Simulation summary

Ba$_2$N$_2$At (C2/c, no. 15) by HSE06 => largest sphere-integrated N moment magnitude 0.12 μB
TaNbMo4 (Cmmm) by r2SCAN => unscreened Drude ħω_p 6.97 eV, minimum unscreened plasma energy over polarizations 6.55 eV, first (lowest) plasmon energy 11.00 eV, −ε$_1$/ε$_2$ at 633 nm 0.01, solar absorptance of an opaque sample 35 %, visible light transmission (VLT) through a 10 nm film 17 %